DFT results

At the HSE level, Pb substituting for V in Ca3VN3 (Cmcm) (1 in 4) shows a theoretical largest E_g near the Fermi energy of 0.736 eV, a theoretical energy gap between occupied and unoccupied states of 0.736 eV and a M_tot per cell of 1 μ_B.
At the HSE level, SnPbSTe (010) (No. 8) (10.7 Å slab) shows a theoretical min. direct gap of 1.081 eV.
According to PET-MAD-S 1.6 (machine-learned potential), ZnSnPSb (Cc) has a bulk modulus B_0 of 55 GPa.
At the r²SCAN level, Ga2PdSr (11-20) (No. 166) (8.6 Å slab) shows a N(E) within ~0.2 eV of E_F of 0.670 states/eV per atom.